Calculated properties

When antisite C on the Si sublattice paired with P incorporated on the Si sublattice in 4H-SiC (4H polytype, charge 0, spin 1/2, on the quasi-cubic site of Si and the quasi-cubic site of Si, about C1 symmetry, nucleus: Si with 4 C at 1.88 to 1.90 Å, 2.68 Å from the atom with the most spin) is calculated with DD-PBE0 on HSE06 geometries (remark: this charge is never the stable one; the isotropic part lacks core polarization), the isotropic ²⁹Si hyperfine coupling a is -39.0 MHz and the axial ²⁹Si hyperfine coupling b (A∥ = a + 2b) is -2.53 MHz.